Q: What does r2SCAN give for CsK$_2$LiGe$_2$Si$_2$ in Cmcm, No. 63?
A: The crystal density is 2.77 g/cm³, the energy above the convex hull of competing phases is 10 meV per atom and the cohesive energy E$_c$ is 2.88 eV/atom.

Task: estimate the r2SCAN+rVV10 result for Cu$_3$SnO$_4$ in P2$_1$/c, No. 14 (remark: the magnetic order is undecided).
Answer: maximum local moment m$_{max}$ 0.58 μB, magnetic polarization J 0.13 T, absolute spin polarisation at the Fermi level 97 % and ferromagnetic stabilization energy relative to the lowest competing magnetic order 0.0 meV per magnetic atom

Q: What does r2SCAN give for SrScIO$_6$ in P312, No. 149?
A: The total magnetic moment per atom is 0.00 μB per atom.

Task: estimate the r2SCAN result for Y2In3N5 in P2/m.
Answer: crystal density 6.49 g/cm³, energy above the convex hull of competing phases 154 meV per atom and cohesive energy E$_c$ 4.63 eV/atom